Formula & Symmetry & System & Functional & Computed band-gap energy [eV] \\
\hline
orthorhombic Be$_4$CdS$_3$Te$_2$ & No. 44 & applied [001]–[100] shear of +2.25% & HLE16 & 1.9 \\
tetragonal PtPdLaGe$_2$ & No. 119 & using the CaPdPtGe$_2$ cell parameters & r2SCAN & 0.0 \\